Computed values

* methylated a-SiO2 slab modeling SiOCH, bearing 2.8 Si-CH3 groups and 1.4 OH groups per nm², reaction O-H* + Ru(tmm)(CO)3 → O-Ru(CO)3(tmm·H)* (Ru(tmm)(CO)3 = tricarbonyl(trimethylenemethane)ruthenium) at a full inhibitor layer of butylphosphonic acid (bound by BuPO3H2 + OH* → PC4H10O3* + H2O; 0.7 per nm²), 1.45 nm² cell: r²SCAN+rVV10 (remark: not checked against measurements; one patch of a glass that a learned potential made; the slab may have a lower form) ΔE_TS (vs. separated reactants) 0.91 eV, E_TS − E_IS, with the adsorbed state as initial state (IS) 1.51 eV, ΔE_TS = E_TS(with inhibitor) − E_TS(without inhibitor), best site on each surface 0.46 eV, reaction energy from the separated reactants to the adsorbed products -0.14 eV
* gas-phase reaction WO(OEt)4 → WO(OEt)3 + OEt: a collision-limit estimate on r²SCAN-D4//PBE0-D3(BJ) (remark: not checked against measurements) upper-limit estimate of log10(k_∞ / s⁻¹) at T = 200 °C -19.4, upper-limit estimate of log10(k_∞ / s⁻¹) at T = 300 °C -12.3, upper-limit estimate of log10(k_∞ / s⁻¹) at T = 400 °C -7.4
* CrB-type VB: r²SCAN + SOC (remark: not checked against measurements) ballistic conductance per unit area across the (111) plane 0.538 ×10¹⁵ S/m², ballistic conductance per area, mean over all planes 0.557 ×10¹⁵ S/m²
* adsorbed BCl3 on fluorinated bixbyite-phase In2O3(111) with a bridging F density of 3.4 nm⁻², coverage 0.56 per nm², intact: RPBE-D3//r²SCAN+rVV10 (remark: not checked against measurements) adsorption energy, negative when adsorption is favourable -1.43 eV